Calculated properties

| Crystal | Space group | Theory | Effective density of states in the valence band at 300 K [per cm³] | ΔE to next VB (same spin) [eV] | Energy distance to the opposite-spin VBM [eV] |
|---|---|---|---|---|---|
| Gd3Fe4CmO12 | Pm | r2SCAN+U | 2.8e+20 | 0.01 | 0.13 |
| BaVO3 | C2221 | r2SCAN+U | 6.5e+19 | 0.00 | 1.49 |